amorphous InGaZnO4 quenched at 270 K/ps, O atom (of a hydroxyl; neighbours Zn at 1.97 Å (which has 5 O), In at 2.13 Å (6 O); H at 0.984 Å; 0.98 Å from the defect) at interstitial H (charge +1; as a hydroxyl; nearest metals Zn at 2.3 Å, In at 2.6 Å, Ga at 2.6 Å, Zn at 2.7 Å and In at 3.0 Å) / LAK with a full core hole on r²SCAN geometries (remark: such values missed their lab check; a learned potential made the glass) / ΔE_onset (O K-edge XAS, relative to the same atom without the defect): 1.51 eV / defect-induced shift of the same atom's O K-edge absorption centroid: 1.01 eV